Simulation summary

formula & space group & case & functional & result \\
\hline
Al2AsSb & R3m & -2% biaxial strain in the (11-20) plane & DFT (PBE) & lowest q = 0 optical phonon frequency ν$_{opt}$ (minus sign if imaginary) 54.96 cm^-1 \\
BiSbO4 & Cmmm & - & DFT (PBEsol) & lowest q = 0 optical phonon frequency ν$_{opt}$ (minus sign if imaginary) 63.55 cm^-1 \\
tetragonal YAlO$_{3}$ & I4/mcm, no. 140 & - & r2SCAN meta-GGA & lowest q = 0 optical phonon frequency ν$_{opt}$ (minus sign if imaginary) -169.4 cm^-1 \\
tetragonal CdZnO$_{2}$ & P-4m2, no. 115 & ε$_{biax}$ = +2.4% in the (001) plane & DFT-LDA & lowest q = 0 optical phonon frequency ν$_{opt}$ (minus sign if imaginary) 101.1 cm^-1 \\
cubic MgIn$_{2}$O$_{4}$ & Fd-3m, no. 227 & cell parameters taken from CdIn$_{2}$O$_{4}$ & PET-OMat-S (machine-learned potential) & lowest q = 0 optical phonon frequency ν$_{opt}$ (minus sign if imaginary) 83.05 cm^-1 \\
hexagonal AlN & P6$_{3}$/mmc, no. 194 & - & DFT-LDA & lowest q = 0 optical phonon frequency ν$_{opt}$ (minus sign if imaginary) -50.31 cm^-1 \\
rhombohedral In$_{4}$P$_{3}$As & R-3m, no. 166 & - & MACE-MPA-0 (machine-learned potential) & lowest q = 0 optical phonon frequency ν$_{opt}$ (minus sign if imaginary) 54.20 cm^-1 \\
Na3Sb & Fm-3m & on the lattice of Na3As & DFT (PBEsol) & lowest q = 0 optical phonon frequency ν$_{opt}$ (minus sign if imaginary) 120.3 cm^-1 \\
rhombohedral AgCrSSe & R3m, no. 160 & - & MACE-MPA-0 (machine-learned potential) & lowest q = 0 optical phonon frequency ν$_{opt}$ (minus sign if imaginary) 39.55 cm^-1 \\
SiGe & Pmma & -2.4% uniaxial strain along [001] & GFN1-xTB (tight binding) & lowest q = 0 optical phonon frequency ν$_{opt}$ (minus sign if imaginary) 78.47 cm^-1 \\
hexagonal WMoS$_{4}$ & P-6m2, no. 187 & - & PBE+D3(BJ) & lowest q = 0 optical phonon frequency ν$_{opt}$ (minus sign if imaginary) 33.85 cm^-1 \\
tetragonal PbTiO$_{3}$ & - & uniaxial strain ∥ [001]: +0.8% & PET-OMat-S (machine-learned potential) & lowest q = 0 optical phonon frequency ν$_{opt}$ (minus sign if imaginary) 93.48 cm^-1 \\
orthorhombic Y$_{2}$BiTaO$_{7}$ & Imma, no. 74 & - & MACE-MPA-0 (machine-learned potential) & lowest q = 0 optical phonon frequency ν$_{opt}$ (minus sign if imaginary) -96.00 cm^-1 \\
hexagonal MoSeTe & P-6m2, no. 187 & ε$_{biax}$ = +2.4% in the (0001) plane & rev-vdW-DF2 & lowest q = 0 optical phonon frequency ν$_{opt}$ (minus sign if imaginary) 24.20 cm^-1 \\
Bi2TlAlO6 & P4/mmm & - & CHGNet 0.3.0 (machine-learned potential) & lowest q = 0 optical phonon frequency ν$_{opt}$ (minus sign if imaginary) -307.0 cm^-1 \\
FeCo2S4 & C2/m & - & PET-OMat-S (machine-learned potential) & lowest q = 0 optical phonon frequency ν$_{opt}$ (minus sign if imaginary) 130.2 cm^-1 \\
WGeSi2O8 & C2/m & - & PET-MAD-S 1.6 (machine-learned potential) & lowest q = 0 optical phonon frequency ν$_{opt}$ (minus sign if imaginary) 156.4 cm^-1 \\
cubic AgAl$_{3}$ & Pm-3m, no. 221 & - & EAM (force field) & lowest q = 0 optical phonon frequency ν$_{opt}$ (minus sign if imaginary) 133.4 cm^-1 \\
MgSnCSe & R3m & -2.4% uniaxial strain along [11-20] & DFT (PBEsol) & lowest q = 0 optical phonon frequency ν$_{opt}$ (minus sign if imaginary) 88.33 cm^-1 \\
3R-WS$_{2}$ & R3m, no. 160 & +1.2% [1-100]/[0001] shear strain & PBE+D3(BJ) & lowest q = 0 optical phonon frequency ν$_{opt}$ (minus sign if imaginary) 295.7 cm^-1 \\
hexagonal AlBNAs & P-6m2, no. 187 & - & r2SCAN+D3(BJ) & lowest q = 0 optical phonon frequency ν$_{opt}$ (minus sign if imaginary) 65.64 cm^-1 \\
K3P & P63/mmc & - & DFT (PBE) & lowest q = 0 optical phonon frequency ν$_{opt}$ (minus sign if imaginary) 57.40 cm^-1 \\
hexagonal ScB$_{2}$ & P6/mmm, no. 191 & cell parameters taken from YB$_{2}$ & CHGNet 0.3.0 (machine-learned potential) & lowest q = 0 optical phonon frequency ν$_{opt}$ (minus sign if imaginary) 108.8 cm^-1 \\
PbSb2O6-type SrSb$_{2}$O$_{6}$ & - & ε$_{biax}$ = -1.5% in the (0001) plane & DFT (PBE) & lowest q = 0 optical phonon frequency ν$_{opt}$ (minus sign if imaginary) 119.3 cm^-1; one-third of the trace of the high-frequency dielectric tensor 3.404 \\